PBEsol predicts that Au substituting for Ag in Ni2AgIn3 (Cmmm) (1 in 6) has a N(E) within ~0.4 eV of EF of 0.459 states/eV per atom.
HSE06 predicts that a neutral missing Sr atom (v(Sr)) (next to 4 Ge, 4 Mg and 1 Si) in Sr2Mg2SiGe (P4mm) (24-atom cell) has a N(E) within ~0.4 eV of EF of 0.306 states/eV per atom.
HSE06 predicts that a neutral missing Se atom (v(Se)) in PdBiSe (P3m1) (27-atom cell) has a N(E) within ~0.4 eV of EF of 0.331 states/eV per atom.
PBEsol gives a neutral S vacancy (site 2 of 2) in NiAgS4 (P2/c) (24-atom cell) a N(E) within ~0.4 eV of EF of 0.473 states/eV per atom.